Within HSE06, interstitial carbon near the 4H-SiC(0001)/Al2O3 interface (0.7 Å into the amorphous Al2O3 from interface 1, the Si face, (0001), of 4H-SiC against Al2O3, bonded to 1 C + 3 Si at charge +2, bonded to 4 Si at charge -2) (remark: one site in one model; a metastable level; includes a wider rearrangement of the stack; the defect moves or rebonds away from this site; not converged with the cell's size; this method missed its lab check; includes rebonding) is found to have an ε_vert(-1 → -2) − E_VBM of 4H-SiC of 2.30 eV, a lattice relaxation energy following the vertical -1 → -2 transition of 1.30 eV, an ε_vert(-2 → -1) − E_VBM of 4H-SiC of -0.06 eV, a lattice relaxation energy following the vertical -2 → -1 transition of 1.06 eV and a ΔQ (-1/-2) of 2.8 amu^½ Å.
an O vacancy near the interface of SiO2 on the polar faces of 4H-SiC (model 3) (0.8 Å into the amorphous SiO2 from interface 1, the Si face, (0001), of 4H-SiC against SiO2, at a site bonded to 2 Si) was studied in HSE06 (remark: one site in one model; one charge is only metastable; the carrier is trapped on other atoms nearby; this method missed its lab check), where its ε_vert(-1 → 0) − E_VBM of 4H-SiC equals 2.91 eV, its lattice relaxation energy following the vertical -1 → 0 transition equals 0.61 eV and its ΔQ (0/-1) equals 1.6 amu^½ Å.